DFT results

With r2SCAN, we obtain for Mg3(BO3)(OH)3 [P6_3/m, #176] an enthalpy of formation of -2.30 eV/atom. Calculations on Y3P2Te [P-3m1, #164] with r2SCAN yield an enthalpy of formation of -1.85 eV/atom. With r²SCAN+rVV10, we obtain for Hg3ZnS4 [P-43m] an enthalpy of formation of -0.39 eV/atom. With r²SCAN+rVV10, we obtain for ZnInGeAs3 [Cm] an enthalpy of formation of -0.24 eV/atom. With HSE06, we obtain for In2Ga3P3S3 [Pmm2, #25] an enthalpy of formation of -0.57 eV/atom. Calculations on Ca2LaGeN [P4/mmm, #123] with r²SCAN+rVV10 yield an enthalpy of formation of -1.10 eV/atom. Calculations on Cu3As [Pmmn] with r2SCAN yield an enthalpy of formation of 0.06 eV/atom. As measured, Cu3As (phase not stated) has a formation enthalpy of -2.8 kcal/mol (298 K). With r2SCAN, we obtain for La2Au3Zn [Fmmm, #69] an enthalpy of formation of -0.82 eV/atom. With r2SCAN, we obtain for YCo2Ge2 [I4/mmm] an enthalpy of formation of -0.56 eV/atom. Calculations on Sc7Ga2Te2 [Imm2] with r²SCAN+rVV10 yield an enthalpy of formation of -0.81 eV/atom. With HSE06, we obtain for BaSm2W4O16 [C2/c, #15] an enthalpy of formation of -2.66 eV/atom. With r²SCAN+rVV10, we obtain for BeSiO3 [P2_1, #4] an enthalpy of formation of -2.96 eV/atom. Calculations on rubidium thioarsenate (Rb3AsS4) [Pnma, #62] with r2SCAN yield an enthalpy of formation of -1.06 eV/atom. Calculations on SrCu9Zn2 [I4_1/amd, #141] with r2SCAN yield an enthalpy of formation of -0.06 eV/atom. Calculations on Ni7CoTa16O48 [C2/m, #12] with r²SCAN+U yield an enthalpy of formation of -2.80 eV/atom. With HSE06, we obtain for chalcopyrite LiInTe2 [I-42d] an enthalpy of formation of -0.77 eV/atom.